* amorphous InGaZnO4 of low density (5.53 g/cm³), O atom (bonded to 1 In and 2 Ga; 2.77 Å from the defect) at an O vacancy holding one H (charge -1; as H on metal; the missing O was bonded to 1 Ga and 2 Zn; nearest metals Ga at 1.8 Å, Zn at 2.1 Å, Zn at 2.6 Å, In at 2.9 Å and Ga at 3.1 Å): HSE06 on r2SCAN geometries (remark: such values missed their lab check; a learned potential made the glass; the structure isn't a minimum in HSE06; it may ionize in a larger cell; metals trap two of the electrons, and in HSE06 such forms are almost never as stable as charge +1; includes a lasting rearrangement of the glass) electric quadrupole coupling constant C_Q of the O-17 nucleus 5.16 MHz